Calculated properties

| Crystal | Case | Method | Remark | Initial-state O 1s core-level binding energy shift relative to the O average in the defect-free film [eV] | O 1s binding energy shift without final-state effects, relative to the same atom in the absence of the defect [eV] |
|---|---|---|---|---|---|
| a-InGaZnO4 obtained at a quenching rate of 270 K ps⁻¹ | O atom (bonded to 1 In, 1 Ga and 2 Zn; 3.61 Å from the defect) at an O vacancy holding two H (charge +2; as one H on metal and a hydroxyl; the missing O was bonded to 1 In, 1 Ga and 2 Zn; nearest metals Ga at 1.8 Å, In at 2.1 Å, Zn at 2.4 Å, Zn at 2.5 Å and In at 3.5 Å) | r2SCAN | not checked against measurements; a learned potential made the glass; without the cell's charged background, about 0.2 eV higher per unit of positive charge; with the core hole its sign may differ | -0.48 | 0.04 |